Simulation summary

Calculations on the tin copper oxide SnCuO2 in Pm, monoclinic with GGA-PBE yield an average distance from the Cu site to its 4 nearest neighbors of 2.087 Å.
With DFT-LDA, we obtain for Mg3Cu5O8 in Pm an average distance from the Cu site to its 4 nearest neighbors of 1.926 Å.